Task: estimate the BEEF-vdW result for KLuTe2 in P6_3/mmc, #194.
Answer: average electron effective mass 0.50 m₀